DFT results

- tetragonal Ba2LiAg3InGe3 (P-4m2): PET-OMat-S (machine-learned potential) formation energy -0.33 eV atom⁻¹